First-principles data

formula	space group	case	method	remark	result	measured
TiTaC2	#123	-	DFT (PBE)	-	electronic DOS in a window of about ±0.2 eV centered on the Fermi energy 0.302 states/eV per atom; average Fermi velocity 6.795 10⁵ m/s	-
TiTaW2Co12	#38	-	EAM (force field)	-	lowest q = 0 optical phonon frequency ν_opt (minus sign if imaginary) 65.47 cm⁻¹	-
NaLaSn2O6	I-42m	+2% biaxial strain in the (110) plane	MACE-MPA-0 (machine-learned potential)	-	elastic strain energy 9.097 meV per atom; half-trace of the in-plane stress tensor (compression negative) 5.297 GPa	-
CrH2	#225	-	DFT (PBEsol)	not the ground state	magnetic moment 0.19 Bohr magnetons per atom	-
LuInGa2O6	#146	-	DFT (PBEsol)	-	atomic volume 11.1 Å³/atom	-
2H-WSe2	P63/mmc	+0.5% biaxial strain in the (0001) plane	PBE+D3(BJ)	-	a 3.297 Å; c-axis lattice parameter 12.77 Å; density ρ 9.445 g/cm^3; mean nearest-neighbour distance 2.539 Å; minimum distance from Se to its nearest neighbors 2.539 Å; longest Se–neighbour distance in the first coordination sphere 2.539 Å	unstrained WSe2 (hexagonal, P63/mmc): a = 3.29, c = 12.95 Å, density 9.2 g/cm³ (298 K)
BiSbSe2Te	#160	-	GW (G₀W₀@PBE)	-	calculated band gap Eg 0.38 eV	BiSbSe2Te (phase not stated): band gap 0.3 eV (single crystal, approximate, bulk gap of topological insulator)
Mn3Co3GaPb	#99	-	SevenNet-l3i5 (machine-learned potential)	-	formation energy 0.17 eV atom⁻¹	-
HfZr2TaN4	P4mm	-	BLYP	doubtful: it includes the strain energy of another functional's geometry	formation energy -1.43 eV atom⁻¹	-
W2CoPt	#25	-	DFT (PBEsol)	-	atomic volume 14.0 Å³/atom	-
AgAuI2	#156	-	DFT (PBEsol)	-	formation energy -0.19 eV atom⁻¹	-
Re3B	Cmcm	at 5 GPa	LAK	-	electronic DOS in a window of about ±0.2 eV centered on the Fermi energy 0.511 states/eV per atom	-
CaPbPt3O8	R3m	-	SevenNet-0 (machine-learned potential)	-	elastic stiffness c44 34.81 GPa; VRH Poisson's ratio 0.354; longitudinal wave velocity of the polycrystalline aggregate 4.402 km/s; transverse acoustic velocity vT in polycrystalline form 2.095 km/s; Debye temperature from elastic constants 289.6 K	-
Sn2CGe	#115	-	revPBE	-	electronic DOS in a window of about ±0.2 eV centered on the Fermi energy 0.184 states/eV per atom; average Fermi velocity 3.791 10⁵ m/s	-
YInN2	Cm	-	PET-OMat-S (machine-learned potential)	-	bulk modulus B0 150 GPa	-
HfZrCrN3	#156	ε_[1-100] = -0.75%, uniaxial	PET-OMat-S (machine-learned potential)	-	atomic volume 10.8 Å³/atom	-